Computed values

Compound; System; Functional; Remark; Result
vacancy-compensated Gd-doped Pca2₁ ZrO2, Gd on 12.5% of cation sites and vacancies on 3.12% of O sites; (111) film at +2% biaxial strain, one quasi-random Zr28Gd4O62 cell, single domain, axis 1 the long one and 3 along the polarization as counted from fluorite; r2SCAN meta-GGA; "not checked against measurements; the polar phase is strongly distorted; a more distorted form of the stress-free polar phase is lower"; "elastic stiffness C11 234 GPa; elastic stiffness C22 322 GPa; elastic stiffness C33 342 GPa; elastic stiffness C23 104 GPa; elastic stiffness C13 63 GPa; elastic stiffness C12 78 GPa"
wurtzite ZnO alloyed with Mg at 66.7% of the cation sites; (0001) film at -1% biaxial strain, one quasi-random Mg32Zn16O48 cell, single domain; r²SCAN+rVV10; not checked against measurements; "elastic stiffness C11 210 GPa; elastic stiffness C12 119 GPa; elastic stiffness C13 104 GPa; elastic stiffness C33 191 GPa; elastic stiffness C44 47 GPa"
(Mg, Ti)-codoped w-AlN with Mg on 16.7% and Ti on 16.7% of cation sites; (0001) film at +3% biaxial strain, one quasi-random Al32Mg8Ti8N48 cell, single domain; DFT (PBEsol); not checked against measurements; "elastic stiffness C11 280 GPa; elastic stiffness C12 116 GPa; elastic stiffness C13 119 GPa; elastic stiffness C33 127 GPa; elastic stiffness C44 110 GPa"
(Mg, Hf)-codoped w-AlN with Mg on 16.7% and Hf on 16.7% of cation sites; (0001) film at 0% biaxial strain, one quasi-random Al32Mg8Hf8N48 cell, single domain; DFT-LDA; not checked against measurements; "elastic stiffness C11 306 GPa; elastic stiffness C12 144 GPa; elastic stiffness C13 128 GPa; elastic stiffness C33 216 GPa; elastic stiffness C44 96 GPa"
wurtzite Al0.75Sc0.25N:Hf with 12.5% cation-site substitution and 4.17% of cation sites vacant for charge compensation; stress-free, one quasi-random Al28Sc12Hf6N48 cell, single domain; DFT (PBEsol); not checked against measurements; "elastic stiffness C11 271 GPa; elastic stiffness C12 157 GPa; elastic stiffness C13 126 GPa; elastic stiffness C33 165 GPa; elastic stiffness C44 107 GPa"
wurtzite AlN:O with 6.25% anion-site substitution and 2.08% of cation sites vacant for charge compensation; (0001) film at -1% biaxial strain, Al47N45O3 cell, single domain; DFT (PBEsol); not checked against measurements; "elastic stiffness C11 377 GPa; elastic stiffness C12 144 GPa; elastic stiffness C13 105 GPa; elastic stiffness C33 363 GPa; elastic stiffness C44 103 GPa"
(Mg, Hf)-codoped w-AlN with Mg on 8.33% and Hf on 8.33% of cation sites; stress-free, one quasi-random Al40Mg4Hf4N48 cell, single domain; DFT-LDA; not checked against measurements; "elastic stiffness C11 349 GPa; elastic stiffness C12 146 GPa; elastic stiffness C13 122 GPa; elastic stiffness C33 290 GPa; elastic stiffness C44 104 GPa"
wurtzite Al0.67Sc0.33N with B on 8.33% of the cation sites; (0001) film at -1% biaxial strain, one quasi-random Al28Sc16B4N48 cell, single domain; DFT-LDA; not checked against measurements; "elastic stiffness C11 303 GPa; elastic stiffness C12 163 GPa; elastic stiffness C13 130 GPa; elastic stiffness C33 190 GPa; elastic stiffness C44 89 GPa"
Al,F-codoped polar orthorhombic ZrO2 (Pca2₁) with Al on 3.12% of cation sites and F on 1.56% of anion sites; stress-free, one quasi-random Zr31AlO63F cell, single domain, axis 1 the long one and 3 along the polarization as counted from fluorite; r²SCAN+rVV10; not checked against measurements; "elastic stiffness C11 352 GPa; elastic stiffness C22 381 GPa; elastic stiffness C33 375 GPa; elastic stiffness C23 126 GPa; elastic stiffness C13 103 GPa; elastic stiffness C12 135 GPa"
Al:HfO2 (polar Pca2_1, 12.5% cation substitution, adjacent cation planes ⊥ a filled in sequence, compensating vacancies on 3.12% of O sites); stress-free, Hf28Al4O62 cell, single domain, axis 1 the long one and 3 along the polarization as counted from fluorite; DFT (PBEsol); not checked against measurements; "elastic stiffness C11 272 GPa; elastic stiffness C22 355 GPa; elastic stiffness C33 350 GPa; elastic stiffness C23 115 GPa; elastic stiffness C13 76 GPa; elastic stiffness C12 108 GPa"
(Mg, Ge)-codoped w-GaN with Mg on 16.7% and Ge on 16.7% of cation sites; stress-free, one quasi-random Ga32Mg8Ge8N48 cell, single domain; DFT-LDA; not checked against measurements; "elastic stiffness C11 329 GPa; elastic stiffness C12 128 GPa; elastic stiffness C13 97 GPa; elastic stiffness C33 352 GPa; elastic stiffness C44 88 GPa"
wurtzite Al0.75Sc0.25N with Zn on 2.08% of the cation sites and Si on 2.08% of the cation sites; stress-free, one quasi-random Al34Sc12SiZnN48 cell, single domain; DFT-LDA; not checked against measurements; "elastic stiffness C11 325 GPa; elastic stiffness C12 153 GPa; elastic stiffness C13 136 GPa; elastic stiffness C33 238 GPa; elastic stiffness C44 100 GPa"
polar orthorhombic (space group No. 29) ZrO2 co-substituted with Al (3.12% of cation sites) and Ga (3.12% of cation sites) plus compensating O-site vacancies (1.56% of O sites); stress-free, one quasi-random Zr30AlGaO63 cell, single domain, axis 1 the long one and 3 along the polarization as counted from fluorite; DFT-LDA; not checked against measurements; "elastic stiffness C11 341 GPa; elastic stiffness C22 386 GPa; elastic stiffness C33 385 GPa; elastic stiffness C23 134 GPa; elastic stiffness C13 112 GPa; elastic stiffness C12 144 GPa"
wurtzite GaN alloyed with Dy at 33.3% of the cation sites; stress-free, one quasi-random Ga32Dy16N48 cell, single domain; DFT (PBEsol); not checked against measurements; "elastic stiffness C11 226 GPa; elastic stiffness C12 122 GPa; elastic stiffness C13 114 GPa; elastic stiffness C33 208 GPa; elastic stiffness C44 59 GPa"
wurtzite Al0.75Sc0.25N with Hf on 8.33% of the cation sites and C on 8.33% of the anion sites; stress-free, one quasi-random Al32Sc12Hf4C4N44 cell, single domain; HSE06 hybrid DFT; not checked against measurements; "elastic stiffness C11 312 GPa; elastic stiffness C12 156 GPa; elastic stiffness C13 130 GPa; elastic stiffness C33 225 GPa; elastic stiffness C44 110 GPa"
wurtzite AlN alloyed with La at 8.33% of the cation sites; (0001) film at +3% biaxial strain, one quasi-random Al44La4N48 cell, single domain; DFT (PBEsol); not checked against measurements; "elastic stiffness C11 274 GPa; elastic stiffness C12 98 GPa; elastic stiffness C13 104 GPa; elastic stiffness C33 240 GPa; elastic stiffness C44 100 GPa"
(Ca, Ta)-codoped w-GaN with Ca on 25% and Ta on 12.5% of cation sites; stress-free, one quasi-random Ga30Ca12Ta6N48 cell, single domain; r2SCAN meta-GGA; not checked against measurements; "elastic stiffness C11 210 GPa; elastic stiffness C12 99 GPa; elastic stiffness C13 87 GPa; elastic stiffness C33 152 GPa; elastic stiffness C44 44 GPa"
wurtzite GaN with Sc on 16.7% of the cation sites; (0001) film at 0% biaxial strain, one quasi-random Ga40Sc8N48 cell, single domain; DFT-LDA; not checked against measurements; "elastic stiffness C11 319 GPa; elastic stiffness C12 144 GPa; elastic stiffness C13 120 GPa; elastic stiffness C33 312 GPa; elastic stiffness C44 83 GPa"
wurtzite GaN with Zn on 16.7% of the cation sites and Si on 16.7% of the cation sites; (0001) film at -2% biaxial strain, one quasi-random Ga32Zn8Si8N48 cell, single domain; DFT (PBEsol); not checked against measurements; "elastic stiffness C11 370 GPa; elastic stiffness C12 157 GPa; elastic stiffness C13 106 GPa; elastic stiffness C33 415 GPa; elastic stiffness C44 86 GPa"
wurtzite AlN with Ga on 12.5% of the cation sites and Gd on 12.5% of the cation sites; stress-free, one quasi-random Al36Ga6Gd6N48 cell, single domain; DFT-LDA; not checked against measurements; "elastic stiffness C11 316 GPa; elastic stiffness C12 137 GPa; elastic stiffness C13 121 GPa; elastic stiffness C33 304 GPa; elastic stiffness C44 88 GPa"
vacancy-compensated Ga-doped Pca2₁ Hf0.5Zr0.5O2, Ga on 12.5% of cation sites and vacancies on 3.12% of O sites; (111) film at 0% biaxial strain, one quasi-random Hf14Zr14Ga4O62 cell, single domain, axis 1 the long one and 3 along the polarization as counted from fluorite; r2SCAN meta-GGA; "not checked against measurements; the polar phase is strongly distorted"; "elastic stiffness C11 301 GPa; elastic stiffness C22 360 GPa; elastic stiffness C33 366 GPa; elastic stiffness C23 124 GPa; elastic stiffness C13 84 GPa; elastic stiffness C12 118 GPa"
wurtzite Ga0.75Sc0.25N alloyed with La at 12.5% of the cation sites; stress-free, one quasi-random Ga30Sc12La6N48 cell, single domain; r2SCAN meta-GGA; not checked against measurements; "elastic stiffness C11 223 GPa; elastic stiffness C12 125 GPa; elastic stiffness C13 108 GPa; elastic stiffness C33 209 GPa; elastic stiffness C44 63 GPa"
La-doped, O-deficient Pca2_1 Hf0.5Zr0.5O2 with La on 6.25% of cation sites and O vacancies on 1.56% (charge-compensating) plus 1.56% (uncompensated) of the O sites; stress-free, one quasi-random Hf15Zr15La2O62 cell, single domain, axis 1 the long one and 3 along the polarization as counted from fluorite; r2SCAN meta-GGA; not checked against measurements; "elastic stiffness C11 335 GPa; elastic stiffness C22 360 GPa; elastic stiffness C33 359 GPa; elastic stiffness C23 119 GPa; elastic stiffness C13 101 GPa; elastic stiffness C12 129 GPa"
polar orthorhombic (Pca21) Hf0.5Zr0.5O2 with Y on 6.25% of the cation sites and compensating vacancies on 1.56% of the O sites; (111) film at -2% biaxial strain, one quasi-random Hf15Zr15Y2O63 cell, single domain, axis 1 the long one and 3 along the polarization as counted from fluorite; DFT (PBEsol); not checked against measurements; "elastic stiffness C11 397 GPa; elastic stiffness C22 386 GPa; elastic stiffness C33 377 GPa; elastic stiffness C23 137 GPa; elastic stiffness C13 140 GPa; elastic stiffness C12 174 GPa"